First-principles data

| Crystal | Space group | Case | Theory | Remark | Surface energy [J/m²] | experimental value |
|---|---|---|---|---|---|---|
| TiO$_{2}$ (titanium dioxide) | Pnma | (001) face, d$_{slab}$ = 9.0 Å | Buckingham (force field) | - | 0.74 | TiO2 (rutile, P42/mnm): mean surface energy = 2.2 J/m² (anhydrous surface) |
| InGaAs2 | P3m1 | (11-20) surface, 6.2 Å film | PBEsol | - | 0.53 | - |
| TiMoN (110) surface | Imma | d$_{slab}$ = 7.4 Å | LDA | doubtful: it includes the strain energy of another functional's geometry | 3.24 | - |
| hexagonal niobium disilicide (0001) surface | - | d$_{slab}$ = 6.6 Å | r2SCAN | - | 2.39 | - |
| trigonal Te | P3121 | (0001) surface, 11.9 Å film | LAK | doubtful: it includes the strain energy of another functional's geometry | 0.19 | - |
| Ag (silver) | R-3m | (0001) face, d$_{slab}$ = 4.7 Å | SCC-DFTB (tight binding) | - | 1.02 | Ag (Fm-3m): mean surface energy = 1.14 J/m² |
| PbSiGe$_{2}$ (11-20) surface | R3m | d$_{slab}$ = 6.3 Å | PBE | - | 0.47 | - |
| chalcopyrite-type CuPN$_{2}$ (110) surface | - | d$_{slab}$ = 9.3 Å | PBE+D3(BJ) | doubtful: it includes the strain energy of another functional's geometry | 1.94 | - |
| Al2O3 | R-3 | (11-20) surface, 7.2 Å film | PBE | doubtful: it includes the strain energy of another functional's geometry | 1.70 | Al2O3 (phase not stated): mean surface energy = 0.9 J/m² |
| AuScO$_{2}$ (10-10) surface | P6$_{3}$/mmc | d$_{slab}$ = 13.9 Å | WC | doubtful: it includes the strain energy of another functional's geometry | 0.92 | - |
| TiNbSi$_{4}$ (010) surface | Amm2 | d$_{slab}$ = 5.3 Å | PBEsol | - | 2.18 | - |
| Cd5Se4Te | I-4m2 | (100) surface, 4.5 Å film | TPSS | doubtful: it includes the strain energy of another functional's geometry | 0.20 | - |
| CoPdSi2 | P21 | (001) surface, 9.3 Å film | PBEsol | doubtful: it includes the strain energy of another functional's geometry | 1.54 | - |
| ZnPtAs$_{2}$ (11-20) surface | R3m | d$_{slab}$ = 6.1 Å | PBE | - | 0.39 | - |
| GaAlNAs (11-20) surface | P3m1 | d$_{slab}$ = 7.0 Å | LDA | doubtful: it includes the strain energy of another functional's geometry | 0.28 | - |
| YRu$_{2}$P$_{2}$ (100) surface | I4/mmm | d$_{slab}$ = 6.0 Å | PBEsol | - | 2.16 | - |
| Pd (palladium) | Fm-3m | (111) face, d$_{slab}$ = 9.1 Å | r2SCAN | doubtful: it includes the strain energy of another functional's geometry | 1.49 | Pd (fcc, Fm-3m): mean surface energy = 2.1 J/m² |
| ordered In$_{0.5}$Al$_{0.5}$As$_{0.5}$Sb$_{0.5}$ (11-20) surface | R3m | d$_{slab}$ = 6.5 Å | PBEsol | - | 0.51 | - |
| orthorhombic platinum silicide (100) surface | - | d$_{slab}$ = 11.2 Å | PBEsol | - | 1.75 | - |
| ordered YSc$_{0.5}$In$_{0.5}$N$_{2}$ (100) surface | I4/mmm | d$_{slab}$ = 11.9 Å | PET-OMat-S (machine-learned potential) | - | 0.84 | - |
| Fe | Fm-3m | (111) surface, 9.8 Å film | EAM (force field) | - | 1.43 | Fe (phase not stated): mean surface energy = 2 J/m² (solid, at elevated temperature) |
| NbAs (niobium arsenide) | I4$_{1}$md | (100) face, d$_{slab}$ = 5.2 Å | LDA | doubtful: it includes the strain energy of another functional's geometry | 2.67 | - |
| ordered Cd$_{0.5}$Zn$_{0.5}$O (11-20) surface | R3m | d$_{slab}$ = 5.1 Å | PBEsol | - | 0.98 | - |
| rhombohedral aluminum carbide (11-20) surface | R-3m | d$_{slab}$ = 5.0 Å | LDA | - | 2.22 | - |
| fluorite-type lanthanum dihydride (110) surface | - | d$_{slab}$ = 9.9 Å | PBEsol | - | 0.96 | - |
| BaGa$_{2}$As$_{2}$ (010) surface | P2$_{1}$/c | d$_{slab}$ = 9.9 Å | CHGNet 0.3.0 (machine-learned potential) | - | 0.31 | - |
| tetragonal cesium superoxide (100) surface | - | d$_{slab}$ = 6.7 Å | optB86b-vdW | doubtful: it includes the strain energy of another functional's geometry | 0.33 | - |
| CoPd (10-10) surface | R-3m | d$_{slab}$ = 6.2 Å | MACE-MPA-0 (machine-learned potential) | - | 1.62 | - |
| ZrTi$_{2}$N$_{2}$O (110) surface | I4mm | d$_{slab}$ = 8.7 Å | PET-OMat-S (machine-learned potential) | - | 0.93 | - |
| Li2ClBr | P3m1 | (11-20) surface, 4.0 Å film | PBE | doubtful: it includes the strain energy of another functional's geometry | 0.15 | - |
| WC-type tantalum nitride (11-20) surface | - | d$_{slab}$ = 8.8 Å | PET-OMAD-S (machine-learned potential) | - | 3.04 | - |
| KFeCl3 | Pnma | (001) surface, 14.2 Å film | PBEsol | - | 0.25 | - |